Computed values

detailed balance with unit sticking on RPBE//rev-vdW-DF2 predicts that BH₂OH adsorbed on the Mo (110) facet (remark: the same calculation in rev-vdW-DF2 missed its lab check on binding energies) has a log10(k_des/s⁻¹) at 200 °C of 2.2, a log10(k_des/s⁻¹) at 300 °C of 4.9 and a log10(k_des/s⁻¹) at 400 °C of 6.7.

optB86b-vdW on r2SCAN geometries gives vacancy-mediated migration of lithium in NiAl (space group Pm3̄m) (substitutional on the Ni site, paired with V_Ni) (remark: the same calculation in r2SCAN missed its lab check; an upper bound) an activation energy of diffusion at a fixed vacancy concentration of 2.50 eV.

LDA gives monoclinic (P21/c) HfO2 with Si on 6.25% of the cation sites (clamped to the polar phase's (111) plane at +3% biaxial strain, in its own lowest orientation, one quasi-random Hf30Si2O64 cell) (remark: not checked against measurements) a mean static dielectric constant at fixed strain of 18.5, a static permittivity normal to the film at fixed strain, with its long axis at about 55° to the film's normal, its twofold axis at about 55° to the film's normal and the normal within its obtuse angle of 18.7, a tr(ε∞)/3 of 5.02, a smallest principal component of the clamped static dielectric tensor of 15.1, an intermediate principal static dielectric constant at constant strain of 19.7 and a largest principal static dielectric constant at fixed strain of 20.8.

a collision-limit estimate on CCSD(T)//PBE0-D3(BJ) predicts that the gas-phase reaction InMe3(py) → InMe3 + pyridine (py: pyridine) (remark: not checked against measurements) has a maximum possible log10 k∞ at 200 °C, k∞ in s⁻¹ of 9.7, a maximum possible log10 k∞ at 300 °C, k∞ in s⁻¹ of 11.1 and a maximum possible log10 k∞ at 400 °C, k∞ in s⁻¹ of 12.1.

r2SCAN molecular dynamics gives the Al primary knock-on atom (PKA) in Al₂O₃ (structure: corundum, PKA coordination: 6 O, cell: 190 atoms, temperature: 0 K, recoil angle to a bond axis: ~3° (away from that neighbor), angle from head-on to a bonded neighbor: 14°, angle to c axis: 61°, impact parameter: 0.5 Å (O atom 1.9 Å ahead)) (remark: this method missed its lab check in oxides; from the kinematics of one head-on collision with a free atom) a minimum incident Xe ion energy to transfer the threshold displacement energy (any surviving defect) of 50.2 eV and a threshold electron energy for any lasting knock-on damage of 275 keV.

r2SCAN ΔSCF on r2SCAN+rVV10 geometries gives a surface O atom (bonded to H and Si, and to Ti of the adsorbate; 0.4 Å below the adsorbate-free surface's top heavy atom) beside intact adsorbed TiF4 on amorphous SiO₂ with a surface OH density of 4.1 nm⁻² (surface coverage 0.69 nm⁻²) (remark: its lab check passed, but had no case like this; one small patch, and a learned potential made the glass; the surface is metastable, as it has a lower form) an O 1s core-electron binding energy (CEBE) from the adsorbate-free substrate's vacuum level on a scale anchored to one measured line of 539.53 eV, an EB(O 1s) − EB(substrate O 1s) of 1.33 eV, an O 1s BE shift from the substrate line (initial-state part only) of 0.90 eV and a core-hole screening contribution to the O 1s BE shift relative to the substrate signal of 0.43 eV.

r2SCAN+rVV10 gives the reaction ZrCl4 → ZrCl3* + Cl* at a full inhibitor layer of (dimethylamino)trimethylsilane (bound by SiMe3(NMe2) → SiC5H14N* + ½ H2; 2.0 per nm²), less one molecule per cell, on bare W(110) (1.48 nm² cell) an atoms-in-molecules (AIM) charge of the reacting W atom at the transition state of 0.10 e, an atoms-in-molecules (AIM) charge of the reacting Zr atom at the transition state of 1.79 e and an atoms-in-molecules (AIM) charge of the reacting Cl atom at the transition state of -0.68 e.

r2SCAN+rVV10 gives W substituting for an inner N atom in freestanding single-layer WSi₂N₄ a most stable charge state for EF at midgap of 0.00 e.